{"formula": "gallium zinc oxide (amorphous, 1 Ga per 1 Zn)", "case": "Zn atom (neighbours O at 1.92, 1.96 and 1.97 Å; H at 1.68 and 1.78 Å; nearest metal Ga at 3.10 Å; 1.68 Å from the defect) at an O vacancy holding two H (charge +1; as two H on metals; the missing O was bonded to 2 Ga and 1 Zn; nearest metals Ga at 2.0 Å, Zn at 2.0 Å, Ga at 2.4 Å, Zn at 3.1 Å and Ga at 3.2 Å)", "xc": "r²SCAN", "remark": "a learned potential made the glass; the structure isn't a minimum in HSE06; this form is never the stable one in HSE06", "net s spin on the atom (in its PAW sphere) [electrons]": -0.008, "net p spin on the atom (in its PAW sphere) [electrons]": 0.000, "net d spin on the atom (in its PAW sphere) [electrons]": 0.052}
{"formula": "pristine W(100)", "case": "one impact of a neutral 8 eV He atom, incident along the normal, on a line that passes 0.93 Å from W at the top and 1.44 Å from W 1.5 Å below the top, slab at 0 K, depths below the host's highest atom, negative above it", "xc": "r2SCAN molecular dynamics", "remark": "one trajectory, not a mean", "distance from the projectile to its nearest atom (at 0.7 fs) [Å]": 3.50, "distance from the projectile to its nearest atom (at 4 fs) [Å]": 2.88, "distance from the projectile to its nearest atom (at 7.3 fs) [Å]": 2.27, "distance from the projectile to its nearest atom (at 10.7 fs) [Å]": 1.70, "distance from the projectile to its nearest atom (at 14.7 fs) [Å]": 1.35, "distance from the projectile to its nearest atom (at 15.4 fs) [Å]": 1.37}
{"formula": "pristine Ru(0001)", "case": "reaction Ru(tmm)(CO)3 → Ru(tmm)(CO)2* + CO* (Ru(tmm)(CO)3 = tricarbonyl(trimethylenemethane)ruthenium) at a full inhibitor layer of acetylacetone (enol) (bound by Hacac → C5H7O2* + ½ H2; 2.5 per nm²), 1.57 nm² cell", "xc": "r2SCAN+rVV10", "remark": "the inhibitors move aside, over an unknown barrier", "Bader charge of the reacting C atom at the transition state [e]": 0.63}
{"formula": "clean Si0.25Ge0.75(001)-2×1", "case": "reaction Si2H6(g) → Si2H5* + H* (dissociative adsorption) at the two atoms of one dimer (bare Si and bare Si), 2.51 nm² cell", "xc": "transition-state theory on RPBE//r2SCAN+rVV10", "remark": "r2SCAN+rVV10 missed its lab check on barriers; one random arrangement of the alloy", "log10 of the rate of crossing the barrier in s⁻¹ (from the gas at 1 Torr, per free site, 300 °C)": -1.8, "log10 of the rate of crossing the barrier in s⁻¹ (from the gas at 1 Torr, per free site, 400 °C)": -1.3, "log10 of the rate of crossing the barrier in s⁻¹ (from the gas at 1 Torr, per free site, 500 °C)": -0.9}
{"formula": "dissociation of adsorbed CH2CCHC(CH2)O into adsorbed CH2CCHCCH2 and an adsorbed O atom on Si-terminated PtSi(011) (axes b < a < c)", "xc": "r2SCAN+rVV10//rev-vdW-DF2", "remark": "the same calculation in rev-vdW-DF2 missed its lab check", "activation barrier from the adsorbed reactant [eV]": 1.76}
{"formula": "star-C4 adsorbed on Si-terminated NbSi2(10-12)", "case": "star-C4: three bare carbon atoms around a fourth", "xc": "rev-vdW-DF2", "shortest bond from adsorbate C to surface Si [Å]": 1.80, "shortest bond from adsorbate C to surface Nb [Å]": 2.20, "longest C-C bond length within the adsorbate [Å]": 1.50}
{"formula": "1L-MoS2 after adsorption of 1.4 H/nm²", "case": "reaction 1/2 H2(g) → H(surface), 1.40 nm² cell", "xc": "HSE06//r2SCAN+rVV10", "remark": "not checked against measurements", "mean reaction energy (from zero up to this coverage) [eV]": 1.53}
{"formula": "ligand exchange [Ti(OH)4(H2O)2] + C2H5NO2 → [Ti(C2H4NO2)(OH)3(H2O)] + 2 H2O in water", "case": "ligand, in any protonation state: glycinate", "xc": "PBE0-D3(BJ)/SMD//B3LYP-D4 with 12 explicit outer waters", "remark": "not checked against measurements, and ωB97M-V/SMD's mean absolute error on binding constants is 1.8 log units", "log10 of the equilibrium constant at 25 °C": 7.6}